Computed values

According to transition-state theory on HSE06-D3(BJ)//r²SCAN+rVV10, WF6 adsorbed on a full inhibitor layer of (dimethylamino)trimethylsilane (bound by SiMe3(NMe2) + H* → SiC3H9* + C2H7N; 2.8 per nm²), less one molecule per cell, on OH-terminated amorphous SiO2 (4.1 OH nm⁻²) (surface cell area 1.45 nm², p = 10 Pa) (remark: not checked against measurements; one patch of a glass that a learned potential made; the slab has a lower form; with estimated vibrations) has a log10 of the equilibrium fractional coverage by the intact molecule, ignoring reactions (400 °C) of -9.0.